formula, symmetry, system, theory, remark, result
(0 1 0)-oriented TiTaAl4 surface, "Amm2, orthorhombic", 5.8 Å film, GGA-PBE, -, density of electronic states g(E) within roughly 0.2 eV on either side of the Fermi level 0.598 states/eV per atom
(1 1 0)-oriented LiAg2Cd surface, "Fm-3m, cubic", 9.4 Å film, GGA-PBE, doubtful, density of electronic states g(E) within roughly 0.2 eV on either side of the Fermi level 0.410 states/eV per atom
ScBS3, "I-4m2, tetragonal", -, GGA-PBE, doubtful, density of electronic states g(E) within roughly 0.2 eV on either side of the Fermi level 0.237 states/eV per atom
LiAg2, "P-3m1, trigonal", -, WC+SOC, -, density of electronic states g(E) within roughly 0.2 eV on either side of the Fermi level 0.285 states/eV per atom; average Fermi velocity 10.87 10⁵ m/s
(11-20)-oriented dibarium nitride surface, "R-3m, rhombohedral", 9.8 Å film, GGA-PBEsol, -, density of electronic states g(E) within roughly 0.2 eV on either side of the Fermi level 0.448 states/eV per atom
(10-10)-oriented hcp aluminum surface, "P63/mmc, hexagonal", 14.8 Å film, PW91, doubtful, density of electronic states g(E) within roughly 0.2 eV on either side of the Fermi level 0.456 states/eV per atom
Pb3SiC2, P3m1, -, rev-vdW-DF2, -, density of electronic states g(E) within roughly 0.2 eV on either side of the Fermi level 0.310 states/eV per atom
Ni2InSb, "Pmn21, orthorhombic", -, GGA-PBEsol, -, density of electronic states g(E) within roughly 0.2 eV on either side of the Fermi level 0.380 states/eV per atom
vanadium dioxide(R), -, -, BLYP, doubtful, density of electronic states g(E) within roughly 0.2 eV on either side of the Fermi level 0.868 states/eV per atom
(10-10)-oriented TaAl surface, "R-3m, rhombohedral", 5.9 Å film, GGA-PBE, -, density of electronic states g(E) within roughly 0.2 eV on either side of the Fermi level 0.877 states/eV per atom
Ni2GeSi, P21, "(001) surface, 9.2 Å film", GGA-PBE, -, density of electronic states g(E) within roughly 0.2 eV on either side of the Fermi level 0.319 states/eV per atom
Fe2PBr, "P4mm, tetragonal", "two-dimensional (2D) nanosheet, 1 layer", LDA, -, density of electronic states g(E) within roughly 0.2 eV on either side of the Fermi level 0.709 states/eV per atom; DOS spin polarization near EF -2.02 %; largest local magnetic moment (spin contribution) 2.323 Bohr magnetons
(1 1 1)-oriented L12 PdNi3 surface, -, 4.2 Å film, GGA-PBE, -, density of electronic states g(E) within roughly 0.2 eV on either side of the Fermi level 1.834 states/eV per atom; DOS spin polarization near EF -81.01 %; largest local magnetic moment (spin contribution) 0.764 Bohr magnetons
CV2, Pbcn, "(010) surface, 5.7 Å film", GGA-PBEsol, -, density of electronic states g(E) within roughly 0.2 eV on either side of the Fermi level 1.032 states/eV per atom
WPb2, "P6222, hexagonal", -, r²SCAN, -, density of electronic states g(E) within roughly 0.2 eV on either side of the Fermi level 0.602 states/eV per atom
(1 0 0)-oriented Rh3Co2Al5 surface, "C2/m, monoclinic", 18.0 Å film, r²SCAN, -, density of electronic states g(E) within roughly 0.2 eV on either side of the Fermi level 0.371 states/eV per atom
(1 1 1)-oriented FeCo3 surface, "Pm-3m, cubic", 4.0 Å film, GGA-PBEsol, -, density of electronic states g(E) within roughly 0.2 eV on either side of the Fermi level 1.426 states/eV per atom; DOS spin polarization near EF -69.40 %; largest local magnetic moment (spin contribution) 2.654 Bohr magnetons
niccolite (nickel arsenide), -, "(10-10) surface plane, 12.6 Å film", GGA-PBE, -, density of electronic states g(E) within roughly 0.2 eV on either side of the Fermi level 0.634 states/eV per atom
(0001)-oriented C40 vanadium disilicide surface, -, 8.4 Å film, LDA, -, density of electronic states g(E) within roughly 0.2 eV on either side of the Fermi level 0.780 states/eV per atom; DOS spin polarization near EF -2.49 %; largest local magnetic moment (spin contribution) 0.870 Bohr magnetons
AlAs, -, "(001) film, about 8 Å thick, with B for the outermost Al", GGA-PBEsol, -, density of electronic states g(E) within roughly 0.2 eV on either side of the Fermi level 0.546 states/eV per atom
YNbPd, I4mm, "(110) surface, 4.6 Å film", GGA-PBE, -, density of electronic states g(E) within roughly 0.2 eV on either side of the Fermi level 1.100 states/eV per atom
CoWP, Pnma, "(010) surface, 5.6 Å film", GGA-PBE, -, density of electronic states g(E) within roughly 0.2 eV on either side of the Fermi level 0.921 states/eV per atom
(1 0 0)-oriented TiSi2-type titanium digermanide surface, -, 4.9 Å film, r²SCAN+D3(BJ)-ATM, -, density of electronic states g(E) within roughly 0.2 eV on either side of the Fermi level 0.497 states/eV per atom
(11-20)-oriented aluminum diboride surface, "P6/mmm, hexagonal", 6.0 Å film, GGA-PBEsol, -, density of electronic states g(E) within roughly 0.2 eV on either side of the Fermi level 0.232 states/eV per atom
WSiGe, Pmmn, "(010) surface, 16.1 Å film", GGA-PBE, -, density of electronic states g(E) within roughly 0.2 eV on either side of the Fermi level 0.564 states/eV per atom
PtNiGeSi, "Pmm2, orthorhombic", -, GGA-PBE, -, density of electronic states g(E) within roughly 0.2 eV on either side of the Fermi level 0.228 states/eV per atom; average Fermi velocity 6.517 10⁵ m/s
MnBiInTe4, "R3m, rhombohedral", "two-dimensional (2D) nanosheet, 1 layer", LDA, -, density of electronic states g(E) within roughly 0.2 eV on either side of the Fermi level 0.260 states/eV per atom; DOS spin polarization near EF 31.87 %; largest local magnetic moment (spin contribution) 4.534 Bohr magnetons
(0 0 1)-oriented rock-salt zirconium monocarbide surface, "Fm-3m, cubic", 11.7 Å film, GGA-PBEsol, -, density of electronic states g(E) within roughly 0.2 eV on either side of the Fermi level 0.175 states/eV per atom
Pt2InAs, Pmn21, -, r²SCAN+rVV10, -, density of electronic states g(E) within roughly 0.2 eV on either side of the Fermi level 0.269 states/eV per atom
(1 0 0)-oriented LaIrSi3 surface, "I4mm, tetragonal", 6.4 Å film, GGA-PBE, doubtful, density of electronic states g(E) within roughly 0.2 eV on either side of the Fermi level 0.382 states/eV per atom
YMnSi, "P4/nmm, tetragonal", -, r²SCAN, -, density of electronic states g(E) within roughly 0.2 eV on either side of the Fermi level 0.484 states/eV per atom; DOS spin polarization near EF -59.97 %; largest local magnetic moment (spin contribution) 2.331 Bohr magnetons
(1 1 0)-oriented barium disilicide surface, "I41/amd, tetragonal", 6.6 Å film, r²SCAN+rVV10, -, density of electronic states g(E) within roughly 0.2 eV on either side of the Fermi level 0.405 states/eV per atom